Simulation summary

Formula  Space group  Case  Method  Remark  Result
Ta2NiSe5  Cmcm  r2SCAN structure, axes a < b < c  r2SCAN+SOC + Boltzmann transport with a constant mean free path  the same calculation in r2SCAN missed its lab check; without dispersion, so weakly bound layers or chains may lie too far apart; the mean Hall coefficient's sign depends on the scattering that is assumed; so anisotropic that a polycrystal's value can lie far from the mean  ordinary Hall effect (OHE) coefficient in a weak a-axis magnetic field at 295 K (negative for electrons) 15.1 ×10⁻¹⁰ m³/C; low-field Hall coefficient R_0 for H ∥ b at T = 295 K 134 ×10⁻¹⁰ m³/C; low-field ordinary Hall coefficient R_H at 295 K for B ∥ c -82.3 ×10⁻¹⁰ m³/C; direction-averaged initial slope dρ_H/dB of the ordinary Hall resistivity at 295 K (negative if electron-like) 22.2 ×10⁻¹⁰ m³/C
LuRhSn  P-62m  after r2SCAN structural relaxation  r2SCAN+SOC + Boltzmann transport with a constant relaxation time  the same calculation in r2SCAN missed its lab check on Hall coefficients for a constant mean free path  ordinary Hall effect (OHE) coefficient in a weak a-axis magnetic field at 295 K (negative for electrons) 1.83 ×10⁻¹⁰ m³/C; low-field ordinary Hall coefficient R_H at 295 K for B ∥ c 9.80 ×10⁻¹⁰ m³/C; direction-averaged initial slope dρ_H/dB of the ordinary Hall resistivity at 295 K (negative if electron-like) 4.49 ×10⁻¹⁰ m³/C
HfCuSi2  P4/nmm  after r2SCAN structural relaxation  LAK + Boltzmann transport with a constant relaxation time  the same calculation in r2SCAN missed its lab check on Hall coefficients for a constant mean free path  ordinary Hall effect (OHE) coefficient in a weak a-axis magnetic field at 295 K (negative for electrons) 4.74 ×10⁻¹⁰ m³/C; low-field ordinary Hall coefficient R_H at 295 K for B ∥ c 0.484 ×10⁻¹⁰ m³/C; direction-averaged initial slope dρ_H/dB of the ordinary Hall resistivity at 295 K (negative if electron-like) 3.32 ×10⁻¹⁰ m³/C
Mo5As4  I4/m  after r2SCAN structural relaxation  r2SCAN+SOC + Boltzmann transport with a constant relaxation time  the same calculation in r2SCAN missed its lab check on Hall coefficients for a constant mean free path; a component's sign depends on the scattering that is assumed; so anisotropic that a polycrystal's value can lie far from the mean  ordinary Hall effect (OHE) coefficient in a weak a-axis magnetic field at 295 K (negative for electrons) -3.88 ×10⁻¹⁰ m³/C; low-field ordinary Hall coefficient R_H at 295 K for B ∥ c -0.916 ×10⁻¹⁰ m³/C; direction-averaged initial slope dρ_H/dB of the ordinary Hall resistivity at 295 K (negative if electron-like) -2.89 ×10⁻¹⁰ m³/C
AgBi6S9  C2/m  relaxed using the r2SCAN functional, b the shortest axis and c the longest  PBEsol + Boltzmann transport with a constant relaxation time  the same calculation in r2SCAN missed its lab check on Hall coefficients for a constant mean free path; without dispersion, so weakly bound layers or chains may lie too far apart; a component's sign depends on the scattering that is assumed; so anisotropic that a polycrystal's value can lie far from the mean; numerically unsure, as it hardly conducts in one direction  direction-averaged initial slope dρ_H/dB of the ordinary Hall resistivity at 295 K (negative if electron-like) -39.7 ×10⁻¹⁰ m³/C
Ta5B6  Cmmm  r²SCAN geometry, a < c < b setting  HSE06 + Boltzmann transport with a constant mean free path  the same calculation in r2SCAN missed its lab check  ordinary Hall effect (OHE) coefficient in a weak a-axis magnetic field at 295 K (negative for electrons) -5.32 ×10⁻¹⁰ m³/C; low-field Hall coefficient R_0 for H ∥ b at T = 295 K -2.69 ×10⁻¹⁰ m³/C; low-field ordinary Hall coefficient R_H at 295 K for B ∥ c -0.494 ×10⁻¹⁰ m³/C; direction-averaged initial slope dρ_H/dB of the ordinary Hall resistivity at 295 K (negative if electron-like) -2.83 ×10⁻¹⁰ m³/C
PdSn  Pnma  relaxed using the r2SCAN functional, b the shortest axis and c the longest  LAK + Boltzmann transport with a constant relaxation time  the same calculation in r2SCAN missed its lab check on Hall coefficients for a constant mean free path; a component's sign depends on the scattering that is assumed  ordinary Hall effect (OHE) coefficient in a weak a-axis magnetic field at 295 K (negative for electrons) -0.016 ×10⁻¹⁰ m³/C; low-field Hall coefficient R_0 for H ∥ b at T = 295 K -3.91 ×10⁻¹⁰ m³/C; low-field ordinary Hall coefficient R_H at 295 K for B ∥ c 0.192 ×10⁻¹⁰ m³/C; direction-averaged initial slope dρ_H/dB of the ordinary Hall resistivity at 295 K (negative if electron-like) -1.24 ×10⁻¹⁰ m³/C
LaTiGe3  P6_3/mmc  after r2SCAN structural relaxation  HSE06 + Boltzmann transport with a constant mean free path  the same calculation in r2SCAN missed its lab check; a component's sign depends on the scattering that is assumed  ordinary Hall effect (OHE) coefficient in a weak a-axis magnetic field at 295 K (negative for electrons) -3.26 ×10⁻¹⁰ m³/C; low-field ordinary Hall coefficient R_H at 295 K for B ∥ c -12.2 ×10⁻¹⁰ m³/C; direction-averaged initial slope dρ_H/dB of the ordinary Hall resistivity at 295 K (negative if electron-like) -6.22 ×10⁻¹⁰ m³/C
β-ZrNiH  Cmcm  r²SCAN geometry, a < c < b setting  r2SCAN + Boltzmann transport with a constant relaxation time  this method missed its lab check on Hall coefficients for a constant mean free path; so anisotropic that a polycrystal's value can lie far from the mean  ordinary Hall effect (OHE) coefficient in a weak a-axis magnetic field at 295 K (negative for electrons) -0.411 ×10⁻¹⁰ m³/C; low-field Hall coefficient R_0 for H ∥ b at T = 295 K 0.454 ×10⁻¹⁰ m³/C; low-field ordinary Hall coefficient R_H at 295 K for B ∥ c 2.37 ×10⁻¹⁰ m³/C; direction-averaged initial slope dρ_H/dB of the ordinary Hall resistivity at 295 K (negative if electron-like) 0.806 ×10⁻¹⁰ m³/C
Li2PdIn  F-43m  -  r2SCAN + Boltzmann transport with electron-phonon scattering  this method missed its lab check on Hall coefficients for a constant mean free path  ordinary R_H at 295 K (low-field limit, negative if electron-like) 1.02 ×10⁻¹⁰ m³/C; phonon-limited μ_H(295 K) 12 cm² V⁻¹ s⁻¹
BaPd4B  Pnma  relaxed using the r2SCAN functional, b the shortest axis and c the longest  HSE06 + Boltzmann transport with a constant mean free path  the same calculation in r2SCAN missed its lab check; the mean Hall coefficient's sign depends on the scattering that is assumed; so anisotropic that a polycrystal's value can lie far from the mean  ordinary Hall effect (OHE) coefficient in a weak a-axis magnetic field at 295 K (negative for electrons) 12.9 ×10⁻¹⁰ m³/C; low-field Hall coefficient R_0 for H ∥ b at T = 295 K -2.12 ×10⁻¹⁰ m³/C; low-field ordinary Hall coefficient R_H at 295 K for B ∥ c -8.27 ×10⁻¹⁰ m³/C; direction-averaged initial slope dρ_H/dB of the ordinary Hall resistivity at 295 K (negative if electron-like) 0.835 ×10⁻¹⁰ m³/C
skutterudite BaPt4Ge12  -  after r2SCAN structural relaxation  LAK + Boltzmann transport with a constant mean free path  the same calculation in r2SCAN missed its lab check  ordinary R_H at 295 K (low-field limit, negative if electron-like) 5.15 ×10⁻¹⁰ m³/C
Hf5Ge3  P63/mcm  r2SCAN structure  PBEsol + Boltzmann transport with a constant mean free path  the same calculation in r2SCAN missed its lab check  ordinary Hall effect (OHE) coefficient in a weak a-axis magnetic field at 295 K (negative for electrons) -2.11 ×10⁻¹⁰ m³/C; low-field ordinary Hall coefficient R_H at 295 K for B ∥ c 3.66 ×10⁻¹⁰ m³/C; direction-averaged initial slope dρ_H/dB of the ordinary Hall resistivity at 295 K (negative if electron-like) -0.190 ×10⁻¹⁰ m³/C
orthorhombic Ni3Sb  -  r²SCAN geometry, a < c < b setting  LAK + Boltzmann transport with a constant relaxation time  the same calculation in r2SCAN missed its lab check on Hall coefficients for a constant mean free path  ordinary Hall effect (OHE) coefficient in a weak a-axis magnetic field at 295 K (negative for electrons) 1.37 ×10⁻¹⁰ m³/C; low-field Hall coefficient R_0 for H ∥ b at T = 295 K -0.188 ×10⁻¹⁰ m³/C; low-field ordinary Hall coefficient R_H at 295 K for B ∥ c 0.166 ×10⁻¹⁰ m³/C; direction-averaged initial slope dρ_H/dB of the ordinary Hall resistivity at 295 K (negative if electron-like) 0.450 ×10⁻¹⁰ m³/C
tetragonal lanthanum dicarbide  I4/mmm  after r2SCAN structural relaxation  r2SCAN + Boltzmann transport with a constant relaxation time  this method missed its lab check on Hall coefficients for a constant mean free path  ordinary Hall effect (OHE) coefficient in a weak a-axis magnetic field at 295 K (negative for electrons) -3.08 ×10⁻¹⁰ m³/C; low-field ordinary Hall coefficient R_H at 295 K for B ∥ c -2.34 ×10⁻¹⁰ m³/C; direction-averaged initial slope dρ_H/dB of the ordinary Hall resistivity at 295 K (negative if electron-like) -2.83 ×10⁻¹⁰ m³/C
KZrS2  R-3m  after r2SCAN structural relaxation  r2SCAN+SOC + Boltzmann transport with a constant mean free path  the same calculation in r2SCAN missed its lab check; the lattice has imaginary phonons at 295 K in one or more functionals; so anisotropic that a polycrystal's value can lie far from the mean  ordinary Hall effect (OHE) coefficient in a weak a-axis magnetic field at 295 K (negative for electrons) -3.13 ×10⁻¹⁰ m³/C; low-field ordinary Hall coefficient R_H at 295 K for B ∥ c -4.31 ×10⁻¹⁰ m³/C; direction-averaged initial slope dρ_H/dB of the ordinary Hall resistivity at 295 K (negative if electron-like) -3.53 ×10⁻¹⁰ m³/C
CsCl-type RhZn  -  -  PBEsol + Boltzmann transport with electron-phonon scattering  the same calculation in r2SCAN missed its lab check on Hall coefficients for a constant mean free path  ordinary R_H at 295 K (low-field limit, negative if electron-like) 1.64 ×10⁻¹⁰ m³/C; phonon-limited μ_H(295 K) 33 cm² V⁻¹ s⁻¹
ScCu4Sn  F-43m  after r2SCAN structural relaxation  LAK + Boltzmann transport with a constant mean free path  the same calculation in r2SCAN missed its lab check; the lattice has imaginary phonons at 295 K in one or more functionals  ordinary R_H at 295 K (low-field limit, negative if electron-like) -2.52 ×10⁻¹⁰ m³/C
LaOsGe3  I4mm  after r2SCAN structural relaxation  r2SCAN+SOC + Boltzmann transport with a constant mean free path  the same calculation in r2SCAN missed its lab check  ordinary Hall effect (OHE) coefficient in a weak a-axis magnetic field at 295 K (negative for electrons) 0.915 ×10⁻¹⁰ m³/C; low-field ordinary Hall coefficient R_H at 295 K for B ∥ c 1.36 ×10⁻¹⁰ m³/C; direction-averaged initial slope dρ_H/dB of the ordinary Hall resistivity at 295 K (negative if electron-like) 1.06 ×10⁻¹⁰ m³/C
ScNiSi3  Cmmm  crystal structure from r2SCAN, cell edges c, a, b in order of increasing length  HSE06 + Boltzmann transport with a constant relaxation time  the same calculation in r2SCAN missed its lab check on Hall coefficients for a constant mean free path; a component's sign depends on the scattering that is assumed; so anisotropic that a polycrystal's value can lie far from the mean  ordinary Hall effect (OHE) coefficient in a weak a-axis magnetic field at 295 K (negative for electrons) 0.285 ×10⁻¹⁰ m³/C; low-field Hall coefficient R_0 for H ∥ b at T = 295 K 2.29 ×10⁻¹⁰ m³/C; low-field ordinary Hall coefficient R_H at 295 K for B ∥ c 0.909 ×10⁻¹⁰ m³/C; direction-averaged initial slope dρ_H/dB of the ordinary Hall resistivity at 295 K (negative if electron-like) 1.16 ×10⁻¹⁰ m³/C
CaAuSn  Imm2  r2SCAN structure, axes a < b < c  LAK + Boltzmann transport with a constant mean free path  the same calculation in r2SCAN missed its lab check; a component's sign depends on the scattering that is assumed; so anisotropic that a polycrystal's value can lie far from the mean  ordinary Hall effect (OHE) coefficient in a weak a-axis magnetic field at 295 K (negative for electrons) -4.78 ×10⁻¹⁰ m³/C; low-field Hall coefficient R_0 for H ∥ b at T = 295 K 15.7 ×10⁻¹⁰ m³/C; low-field ordinary Hall coefficient R_H at 295 K for B ∥ c -11.8 ×10⁻¹⁰ m³/C; direction-averaged initial slope dρ_H/dB of the ordinary Hall resistivity at 295 K (negative if electron-like) -0.295 ×10⁻¹⁰ m³/C
BaPd2P4  I4/mmm  after r2SCAN structural relaxation  r2SCAN + Boltzmann transport with a constant mean free path  this method missed its lab check  ordinary Hall effect (OHE) coefficient in a weak a-axis magnetic field at 295 K (negative for electrons) 11.0 ×10⁻¹⁰ m³/C; low-field ordinary Hall coefficient R_H at 295 K for B ∥ c 17.7 ×10⁻¹⁰ m³/C; direction-averaged initial slope dρ_H/dB of the ordinary Hall resistivity at 295 K (negative if electron-like) 13.2 ×10⁻¹⁰ m³/C
CsK2  P6_3/mmc  after r2SCAN structural relaxation  HSE06 + Boltzmann transport with a constant mean free path  the same calculation in r2SCAN missed its lab check  ordinary Hall effect (OHE) coefficient in a weak a-axis magnetic field at 295 K (negative for electrons) -6.88 ×10⁻¹⁰ m³/C; low-field ordinary Hall coefficient R_H at 295 K for B ∥ c 0.008 ×10⁻¹⁰ m³/C; direction-averaged initial slope dρ_H/dB of the ordinary Hall resistivity at 295 K (negative if electron-like) -4.59 ×10⁻¹⁰ m³/C
Y2Pd2In  P4/mbm  r2SCAN structure  HSE06 + Boltzmann transport with a constant relaxation time  the same calculation in r2SCAN missed its lab check on Hall coefficients for a constant mean free path; a component's sign depends on the scattering that is assumed  ordinary Hall effect (OHE) coefficient in a weak a-axis magnetic field at 295 K (negative for electrons) -0.196 ×10⁻¹⁰ m³/C; low-field ordinary Hall coefficient R_H at 295 K for B ∥ c -12.6 ×10⁻¹⁰ m³/C; direction-averaged initial slope dρ_H/dB of the ordinary Hall resistivity at 295 K (negative if electron-like) -4.34 ×10⁻¹⁰ m³/C